Pb-doped β-Ga2O3 (C2/m, 1.67% of Ga sites substituted, 6.3×10²⁰ cm⁻³), neutral impurity under periodic boundary conditions, site surrounded by 6 O, site-symmetry group m (C_s), cell held at the undoped r2SCAN lattice, without spin-orbit coupling | TASK on r2SCAN geometries (remark: not checked against measurements; another form is close in energy, and other methods may prefer it) | doping-induced valence band edge shift (aligned at the host cores) -0.004 eV | band-unfolding weight of the VBM state 96 % | percentage contribution of lead to the valence band maximum (VBM) 0.2 % | spin splitting at the top of the valence band (E_minority − E_majority) 0.016 eV
F-43m InP host with thallium incorporated at 3.12% of the indium lattice positions (6.1×10²⁰ cm⁻³), neutral dopants in a periodic supercell, lattice constants fixed at the undoped r2SCAN+rVV10 values, without SOC | TASK on r2SCAN geometries (remark: not checked against measurements) | doping-induced valence band edge shift (aligned at the host cores) 0.016 eV | band-unfolding weight of the VBM state 100 % | percentage contribution of thallium to the valence band maximum (VBM) 1.0 % | CBM shift upon doping, with host-core alignment -0.094 eV | spectral weight retained by the conduction band edge 89 % | percentage contribution of thallium to the conduction band minimum (CBM) 8.4 %
Cd-doped GaAlAs2 (P-4m2, 6.25% of Ga sites substituted, 6.8×10²⁰ cm⁻³), non-SOC calculation, ordered alloy host at its undoped r2SCAN lattice constants, periodic neutral impurity array | r2SCAN (remark: not checked against measurements) | doping-induced valence band edge shift (aligned at the host cores) 0.107 eV | band-unfolding weight of the VBM state 92 % | percentage contribution of cadmium to the valence band maximum (VBM) 3.4 % | CBM shift upon doping, with host-core alignment 0.072 eV | spectral weight retained by the conduction band edge 87 % | percentage contribution of cadmium to the conduction band minimum (CBM) 0.4 %
2H-WS2 (P63/mmc) with a substitutional Ge_S density of 7.7×10²⁰ cm⁻³ (2.08% of the S sublattice), bulk van der Waals crystal, ordered neutral dopants, lattice fixed at undoped-host r2SCAN+rVV10 values, 3m site, without spin-orbit coupling | r2SCAN on r2SCAN+rVV10 geometries (remark: not checked against measurements; another form is close in energy, and other methods may prefer it; its carriers are neither clearly free nor bound) | doping-induced valence band edge shift (aligned at the host cores) 0.066 eV | band-unfolding weight of the VBM state 93 % | percentage contribution of germanium to the valence band maximum (VBM) 3.1 % | spin splitting at the top of the valence band (E_minority − E_majority) 0.058 eV | CBM shift upon doping, with host-core alignment 0.013 eV | spectral weight retained by the conduction band edge 98 %
AlAs (F-43m) with Se on 3.12% of the As sites (6.8×10²⁰ cm⁻³), periodic array of neutral dopants, at the undoped r2SCAN lattice, no spin-orbit coupling | TASK on r2SCAN geometries (remark: not checked against measurements) | doping-induced valence band edge shift (aligned at the host cores) -0.061 eV | band-unfolding weight of the VBM state 98 % | percentage contribution of selenium to the valence band maximum (VBM) 1.1 % | CBM shift upon doping, with host-core alignment -0.082 eV | spectral weight retained by the conduction band edge 99 % | percentage contribution of selenium to the conduction band minimum (CBM) 2.5 %
In2O3 (Ia-3) with As on 3.12% of the In sites (9.5×10²⁰ cm⁻³), periodic array of neutral dopants, site beside 6 O, at the undoped r2SCAN lattice, site symmetry 1, no spin-orbit coupling | TASK on r2SCAN geometries (remark: not checked against measurements; another form is close in energy, and other methods may prefer it) | doping-induced valence band edge shift (aligned at the host cores) 0.006 eV | band-unfolding weight of the VBM state 91 % | percentage contribution of arsenic to the valence band maximum (VBM) 0.1 %
P63mc 4H-SiC with 2.78% Pb occupancy of the C sublattice (1.3×10²¹ cm⁻³), periodic supercell, dopant charge state q = 0, h site next to 4 Si, undoped r2SCAN cell parameters, site point group 3m, SOC not included | r2SCAN (remark: not checked against measurements; another form is close in energy, and other methods may prefer it) | doping-induced valence band edge shift (aligned at the host cores) -0.211 eV | band-unfolding weight of the VBM state 78 % | percentage contribution of lead to the valence band maximum (VBM) 1.2 % | CBM shift upon doping, with host-core alignment -0.063 eV | spectral weight retained by the conduction band edge 89 % | percentage contribution of lead to the conduction band minimum (CBM) 5.6 %
F-43m GaSb host with oxygen incorporated at 1.56% of the antimony lattice positions (2.7×10²⁰ cm⁻³), periodic neutral doping, host r2SCAN-rVV10 lattice, site symmetry 3m, without spin-orbit coupling | TASK on r2SCAN geometries (remark: not checked against measurements; another form is close in energy, and other methods may prefer it) | doping-induced valence band edge shift (aligned at the host cores) -0.054 eV | band-unfolding weight of the VBM state 92 % | percentage contribution of oxygen to the valence band maximum (VBM) 0.4 %
hydrogen-doped α-Ga2O3, R-3c, with H substituting for 1.04% of the O atoms (6.5×10²⁰ /cm³), periodic neutral impurities, r2SCAN lattice of the undoped host, spin-orbit coupling neglected | r2SCAN (remark: not checked against measurements) | doping-induced valence band edge shift (aligned at the host cores) -0.018 eV | band-unfolding weight of the VBM state 96 % | percentage contribution of hydrogen to the valence band maximum (VBM) 0.0 % | CBM shift upon doping, with host-core alignment 0.071 eV | spectral weight retained by the conduction band edge 97 % | percentage contribution of hydrogen to the conduction band minimum (CBM) 0.7 %
F-43m GaP host with selenium incorporated at 1.56% of the phosphorus lattice positions (3.9×10²⁰ cm⁻³), periodic neutral impurities, r2SCAN lattice of the undoped host, spin-orbit coupling neglected | TASK on r2SCAN geometries (remark: not checked against measurements) | doping-induced valence band edge shift (aligned at the host cores) -0.028 eV | band-unfolding weight of the VBM state 99 % | percentage contribution of selenium to the valence band maximum (VBM) 0.7 % | CBM shift upon doping, with host-core alignment -0.045 eV | spectral weight retained by the conduction band edge 94 % | percentage contribution of selenium to the conduction band minimum (CBM) 1.9 %
Ga_Zn-doped cubic ZnS (F-43m) at 6.25% Zn-site occupancy (1.6×10^21 cm^-3), periodic neutral impurities, r2SCAN lattice of the undoped host, spin-orbit coupling neglected | TASK on r2SCAN geometries (remark: not checked against measurements) | doping-induced valence band edge shift (aligned at the host cores) -0.015 eV | band-unfolding weight of the VBM state 98 % | percentage contribution of gallium to the valence band maximum (VBM) 0.4 % | spin splitting at the top of the valence band (E_minority − E_majority) 0.029 eV
Sn_B-doped cubic BN (F-43m) at 1.56% B-site occupancy (1.3×10^21 cm^-3), periodic neutral impurities, r2SCAN lattice of the undoped host, spin-orbit coupling neglected | HSE06 on r2SCAN geometries (remark: not checked against measurements) | doping-induced valence band edge shift (aligned at the host cores) -0.023 eV | band-unfolding weight of the VBM state 97 % | percentage contribution of tin to the valence band maximum (VBM) 1.0 % | CBM shift upon doping, with host-core alignment -0.167 eV | spectral weight retained by the conduction band edge 98 % | percentage contribution of tin to the conduction band minimum (CBM) 7.9 %
F-43m InSb host with germanium incorporated at 6.25% of the indium lattice positions (9.0×10²⁰ cm⁻³), neutral dopants in a periodic supercell, lattice constants fixed at the undoped r2SCAN+rVV10 values, without SOC | r2SCAN (remark: not checked against measurements; the doped cell's gap is inverted) | doping-induced valence band edge shift (aligned at the host cores) -0.060 eV | band-unfolding weight of the VBM state 98 % | percentage contribution of germanium to the valence band maximum (VBM) 0.7 % | CBM shift upon doping, with host-core alignment -0.323 eV | spectral weight retained by the conduction band edge 86 % | percentage contribution of germanium to the conduction band minimum (CBM) 5.8 %
niobium-doped α-Ga2O3 (R-3c), 3.12% Ga-site substitution, 1.3×10²¹ cm⁻³, periodic neutral impurities, r2SCAN lattice of the undoped host, spin-orbit coupling neglected | r2SCAN (remark: not checked against measurements; dopant states pin the Fermi level, so the carrier count is an estimate) | doping-induced valence band edge shift (aligned at the host cores) -0.037 eV | band-unfolding weight of the VBM state 97 % | percentage contribution of niobium to the valence band maximum (VBM) 0.1 % | spin splitting at the top of the valence band (E_minority − E_majority) 0.006 eV | CBM shift upon doping, with host-core alignment 0.100 eV | spectral weight retained by the conduction band edge 96 %
InGaZnO4 (R3m) with V on 11.1% of the Ga sites (1.4×10²¹ cm⁻³), crystal with Ga and Zn in separate layers, periodic array of neutral dopants, at the undoped r2SCAN lattice, site symmetry m, no spin-orbit coupling | LAK on r2SCAN geometries (remark: not checked against measurements; another form is close in energy, and other methods may prefer it) | doping-induced valence band edge shift (aligned at the host cores) 0.039 eV | band-unfolding weight of the VBM state 96 % | percentage contribution of vanadium to the valence band maximum (VBM) 0.8 % | spin splitting at the top of the valence band (E_minority − E_majority) 0.026 eV | CBM shift upon doping, with host-core alignment 0.113 eV | spectral weight retained by the conduction band edge 97 %
F-43m InP host with gallium incorporated at 1.56% of the indium lattice positions (3.1×10²⁰ cm⁻³), neutral dopants in a periodic supercell, lattice constants fixed at the undoped r2SCAN+rVV10 values, without SOC | TASK on r2SCAN geometries (remark: not checked against measurements) | doping-induced valence band edge shift (aligned at the host cores) -0.004 eV | band-unfolding weight of the VBM state 100 % | percentage contribution of gallium to the valence band maximum (VBM) 0.2 % | CBM shift upon doping, with host-core alignment -0.020 eV | spectral weight retained by the conduction band edge 99 % | percentage contribution of gallium to the conduction band minimum (CBM) 1.5 %